Simulation summary

compound & symmetry & functional & remark & result & experiment \\
\hline
monoclinic CeMnO4Rb2 & P2/m & r2SCAN+U & - & maximum local magnetic moment 4.31 μB; J_s 0.00 T; min(E_non-FM) − E_FM -1 meV per magnetic atom & - \\
Mg16Hf7TcO32 & C2/m & HSEsol & the magnetic order is undecided & maximum local magnetic moment 1.77 μB; J_s 0.05 T & - \\
orthorhombic BeCo5Fe2 & Pbam & r2SCAN meta-GGA & - & maximum local magnetic moment 2.90 μB; J_s 1.90 T; absolute DOS spin polarization at E_F 55 %; min(E_non-FM) − E_FM 140 meV per magnetic atom & - \\
YMgFe4 & F-43m & r2SCAN meta-GGA & - & maximum local magnetic moment 2.68 μB; J_s 1.13 T; absolute DOS spin polarization at E_F 49 %; min(E_non-FM) − E_FM 34 meV per magnetic atom & - \\
Ta4FeP & P4/mcc & r2SCAN meta-GGA & the magnetic order is undecided & maximum local magnetic moment 1.39 μB; J_s 0.00 T; absolute DOS spin polarization at E_F 0.00 %; min(E_non-FM) − E_FM -2 meV per magnetic atom & - \\
trigonal Ag2Pd7 & P-31m & r2SCAN+rVV10 & the magnetic order is undecided & maximum local magnetic moment 0.21 μB; J_s 0.11 T; absolute DOS spin polarization at E_F 21 %; min(E_non-FM) − E_FM 1 meV per magnetic atom & - \\
monoclinic NbTe4Zr & C2/m & r2SCAN meta-GGA & the magnetic order is undecided & maximum local magnetic moment 0.26 μB; J_s 0.00 T; absolute DOS spin polarization at E_F 0.00 %; min(E_non-FM) − E_FM -1 meV per magnetic atom & - \\
tetragonal FeLaRhSi2 & P4/nmm & r2SCAN meta-GGA & - & maximum local magnetic moment 2.44 μB; J_s 0.00 T; absolute DOS spin polarization at E_F 0.00 %; min(E_non-FM) − E_FM -64 meV per magnetic atom & - \\
Mn3Pd12Ga & P4mm & r2SCAN meta-GGA & the magnetic order is undecided & maximum local magnetic moment 4.22 μB; J_s 0.25 T; absolute DOS spin polarization at E_F 5 %; min(E_non-FM) − E_FM -30 meV per magnetic atom & - \\
orthorhombic MgO8V4 & Imm2 & HSE06 hybrid DFT & - & maximum local magnetic moment 1.46 μB; J_s 0.00 T; min(E_non-FM) − E_FM -11 meV per magnetic atom & - \\
orthorhombic Cu3O4Sr & Cmmm & r2SCAN meta-GGA & - & maximum local magnetic moment 0.57 μB; J_s 0.00 T & - \\
tetragonal InLa2Te & P4/mmm & r2SCAN meta-GGA & the magnetic order is undecided & maximum local magnetic moment 0.22 μB; J_s 0.00 T; absolute DOS spin polarization at E_F 0.00 %; min(E_non-FM) − E_FM -6 meV per magnetic atom & - \\
rhombohedral Ba3Mn2O9Ru & R-3m & r2SCAN meta-GGA & - & maximum local magnetic moment 2.51 μB; J_s 0.00 T & - \\
triclinic Ca8Co7La8Nb8NiO48 & P1 & r2SCAN+U & - & maximum local magnetic moment 2.62 μB; J_s 0.01 T; min(E_non-FM) − E_FM -6 meV per magnetic atom & - \\
monoclinic Cs3Te3Ti & C2/m & r2SCAN+rVV10 & - & maximum local magnetic moment 0.45 μB; J_s 0.00 T; min(E_non-FM) − E_FM -26 meV per magnetic atom & - \\
beta-chromium phosphate & - & r2SCAN+U+rVV10 & - & maximum local magnetic moment 2.40 μB; J_s 0.00 T; min(E_non-FM) − E_FM -9 meV per magnetic atom & ordered moment 2.5 μB (β, CrVO4 type, for Cr, neutron diffraction) \\
cubic Fe2Ga3O12Y3 & Ia-3d & r2SCAN+U & - & maximum local magnetic moment 4.05 μB; J_s 0.00 T; min(E_non-FM) − E_FM -11 meV per magnetic atom & - \\
trirutile O6Ta2V & - & r2SCAN+U & - & maximum local magnetic moment 2.15 μB; J_s 0.00 T; min(E_non-FM) − E_FM -10 meV per magnetic atom & - \\
tetragonal NaRb8 & I4/mmm & r2SCAN+rVV10 & the magnetic order is undecided & maximum local magnetic moment 0.07 μB; J_s 0.00 T; absolute DOS spin polarization at E_F 8 % & - \\
monoclinic Ca2O3V & C2/m & HSE06 hybrid DFT & - & maximum local magnetic moment 2.27 μB; J_s 0.00 T; min(E_non-FM) − E_FM -88 meV per magnetic atom & - \\
orthorhombic gadolinium scandate & - & r2SCAN meta-GGA & - & maximum local magnetic moment 6.85 μB; J_s 0.00 T; min(E_non-FM) − E_FM -2 meV per magnetic atom & - \\
orthorhombic AlVZr & Amm2 & r2SCAN meta-GGA & - & maximum local magnetic moment 2.05 μB; J_s 0.00 T; absolute DOS spin polarization at E_F 0.00 % & - \\
orthorhombic GdISe & Pmmn & r2SCAN+rVV10 & - & maximum local magnetic moment 6.99 μB; J_s 0.00 T; min(E_non-FM) − E_FM -4 meV per magnetic atom & - \\
monoclinic MnTe3V & P21/m & r2SCAN+rVV10 & - & maximum local magnetic moment 4.02 μB; J_s 0.55 T; absolute DOS spin polarization at E_F 92 %; min(E_non-FM) − E_FM 33 meV per magnetic atom & - \\